arsenic triselenide [C2/m], Zn_i defect | r2SCAN+rVV10 with HSE06 band edges (remark: a further charge may be stable; a lower state may be missing; this method missed its lab check) | highest stable charge: 2 e | lowest stable charge: 0.00 e
1T-hafnium disulfide, Ru_Hf defect | DD-RSH-CAM (remark: a charge may not be stable) | highest stable charge: 1 e
diamond cubic silicon, Bi_Si defect | r2SCAN with HSE06 band edges (remark: a further charge may be stable; this method missed its lab check) | highest stable charge: 1 e | lowest stable charge: 0.00 e
tetragonal PbTiO3 [P4mm], Ta on Ti's site | DD-RSH-CAM (remark: a further charge may be stable; this method missed its lab check) | highest stable charge: 1 e | lowest stable charge: 0.00 e
wurtzite InN [P63mc], Si on In's site | HSE (remark: a further charge may be stable; this method missed its lab check) | highest stable charge: 1 e | lowest stable charge: 0.00 e
monoclinic zirconia [P21/c], Nb_Zr defect | r2SCAN with HSE06 band edges (remark: this method missed its lab check) | highest stable charge: 1 e | lowest stable charge: -1 e
h-boron nitride, Mo_i defect | HSE (remark: a lower state may be missing; this method missed its lab check) | highest stable charge: 2 e
inverse spinel zinc orthostannate [P4122], Cl_i defect | DD-RSH-CAM (remark: a lower state may be missing; a further charge may be stable; the carriers may be the host's own; a charge may not be stable; this method missed its lab check) | highest stable charge: 3 e